Computed values

SiH2I2(ads) → SiHI2(ads) + H(ads) on CoSi2(111) (Si termination, Co precoverage 5.4 nm⁻²), 1.12 nm² cell
functional: harmonic transition-state theory on optB88-vdW//rev-vdW-DF2
remark: the same calculation in rev-vdW-DF2 missed its lab check on clean surfaces' barriers; an adsorbed state may be short-lived; it may split as it lands; no saddle was found on the path
log10 k_fwd (s⁻¹) at 200 °C: 13.0
log10 k_fwd (s⁻¹) at 300 °C: 13.1
log10 k_fwd (s⁻¹) at 400 °C: 13.1

amorphous form of In2O3, O atom (bonded to 3 In at 2.01 to 2.14 Å), defect-free, quenched sample 5
functional: HSE06 on r2SCAN geometries
remark: such values missed their lab check; a learned potential made the glass
C_Q(¹⁷O): 4.71 MHz

α-cristobalite SiO2(101) with 4.9 single silanols per nm², reaction O-Zr(NEtMe)3* → O-ZrH(NEtMe)2* + MeN=CHMe (β-hydride elimination; following O-H* + Zr(NEtMe)4 → O-Zr(NEtMe)3* + HNEtMe; the grafted Zr is bonded to one O and one OH of the surface), 1.63 nm² cell
functional: r2SCAN+rVV10
calculated thin-slab E_g including surface states prior to reaction: 3.58 eV
calculated thin-slab band gap including surface states at the transition state: 3.39 eV
calculated energy gap of the reacted thin slab including surface states once any gaseous product has left: 3.58 eV

bare h-La2O3(0001), F atom (bonded to 3 La of the surface; F-surface La 2.51 to 2.62 Å; one of 2 alike) of reacted hexafluorobutadiene (split into 3 × F (on La) and C4F3 (on La and O)), coverage 0.83 per nm²
functional: r2SCAN on r2SCAN+rVV10 geometries
remark: other products may be lower
F Bader charge (ground state): -0.82 e
spread of initial-state F 1s binding-energy shifts over like sites (maximum minus minimum): 0.11 eV

amorphous InGaZnO4 quenched at 3 K/ps, O atom (neighbours Ga at 1.91 Å (which has 5 O), In at 2.09 Å (6 O), Zn at 2.09 Å (5 O), In at 2.29 Å (6 O)), defect-free, quenched sample 5, 1 eV broadening, energy scale calibrated to ZnO's measured peak
functional: r2SCAN with half a core hole
remark: such values missed their lab check; a learned potential made the glass
O K-edge XANES onset energy at σ = 0.25 Mb: 532.17 eV
center of mass of the O K-edge XAS spectrum between 528 and 548 eV: 538.81 eV
energy of the 1st of 3 peaks in the oxygen K-edge X-ray absorption spectrum: 534.8 eV
position of the 2nd of 3 oxygen K-edge absorption peaks: 537.4 eV
O K-edge photoabsorption peak location (no. 3 of 3): 540.0 eV

otherwise clean Si(111)-2×2 with adatoms, band of the bend of GeH bonded to three Si (mixed with the bend of SiH bonded to four Si; 2 modes per cell) at the reacting site before the step H* + H* → H2(g) (at an adatom and the nearest rest atom (Si-H and Ge-H)), 1.5 nm² cell
functional: r2SCAN+rVV10
contrib. of named motion to band: 76 %

neutral aqueous hydrolysis of Si(OH)2F–OSi(OH)3 (a cluster mimicking SiO2) at the Si–O bond, no further explicit waters, etchant at 1 mol/L, associative path
functional: LC-ωPBE-D3(BJ)/SMD//B3LYP-D4
remark: this method missed its lab check; the change with temperature is unreliable
log10 of the Eyring rate constant per bond (s⁻¹) in pure water at 80 °C: -7.5
log10 of the Eyring rate constant per bond (s⁻¹) in pure water at 160 °C: -4.7

4-atom Fe cluster on the Ti(0001) surface, lowest form found, unreacted with the surface
functional: RPBE
remark: the same calculation in r2SCAN+rVV10 missed its lab check; the slab's magnetism may be an artefact; its magnetic state differs between methods
E_b/n relative to isolated adatoms (positive = attractive): 0.16 eV
energy per atom relative to the bulk metal: 0.26 eV
average energy per atom needed to remove all atoms of the cluster from the surface to vacuum as free atoms: 4.01 eV
energy required to break up into separate 2- and 2-atom clusters on the surface: 0.39 eV

a-In–Ga–Zn–O with cation ratio In:Ga:Zn = 5:1:6, O atom (bonded to 2 In and 2 Zn; 2.66 Å from the defect) at interstitial H (charge -1; as H on metal; nearest metals Zn at 1.6 Å, In at 2.6 Å, Zn at 2.7 Å, Ga at 3.1 Å and Zn at 3.1 Å)
functional: r2SCAN
remark: such values missed their lab check; a learned potential made the glass; usually not the lowest form at this charge; includes a lasting rearrangement of the glass
C_Q(¹⁷O): 5.56 MHz
asymmetry parameter η of the electric field gradient tensor: 0.17

monoclinic gallium oxide, Bi substituting for Ga (BiGa), octahedral Ga site, neutral, 1e20 defects/cm³
functional: HSE06 (partly with r2SCAN force constants) + T-matrix and Boltzmann transport
remark: the same calculation in r2SCAN missed its lab check; the longest shear waves are probably too slow
mean phonon scattering rate at 1 THz due solely to defect-induced IFC changes: 0.54 ns⁻¹

WN [Pm-3m], interstitial Zr
functional: PBEsol on r2SCAN geometries
remark: not checked against measurements
solution energy of Zr relative to bulk Zr: -1.61 eV

pristine Pt(111) slab, band of the symmetric Ru-O stretch of O bonded to Pt and Ru (one mode per cell) at the reacting site after the step RuO4 → RuO3* + O*, 1.1 nm² cell
functional: PBEsol
remark: the product may have lower forms
bond length averaged over the stretching bonds: 1.779 Å